DFT results

Compound & Symmetry & Case & Method & Computed band gap [eV] & lab value \\
\hline
Li3TaSe4 & P-43m & on the lattice of Li3VSe4 & DD-RSH-CAM & 4.58 & - \\
FeSi & Pm-3m & +2% biaxial strain in the (111) plane & N12-SX & 0.00 & unstrained FeSi (P213): band gap = 0.04 eV (approximate, correlated semiconductor, low-temperature gap) \\
Sb$_2$SnSe$_5$ & #1 & - & LDA & 1.10 & - \\
L21 Co$_2$FeAl & - & - & HISS & 0.00 & - \\
SrO4Br2 & Ccce & on the lattice of SrO4Cl2 & HSE06+D3 & 3.27 & - \\
CdInPS & #160 & - & HSE & 1.56 & - \\
Li4HF3 & Pm-3m & - & MN15-L & 8.30 & - \\
ZnPtSn & #216 & on the lattice of MgPtSn & r2SCAN+SOC & 0.00 & - \\
TaWMo$_2$N$_4$ & #164 & at 3 GPa & r2SCAN+SOC & 0.00 & - \\
TaRh$_2$Zn & #123 & - & HISS & 0.00 & - \\
InScTe & #129 & - & HSE & 0.00 & - \\
hexagonal Li3P & P63/mmc & at 9 GPa & HSE06@PBE & 1.05 & - \\
TlNaCu$_2$Se$_2$ & #164 & - & TASK & 0.61 & - \\
half-Heusler TiPdGe & - & - & revPBE0 & 1.65 & - \\
ScRbO2 & R-3m & - & HSE & 4.92 & - \\
CsGaH$_4$ & #216 & - & r²SCAN & 5.13 & - \\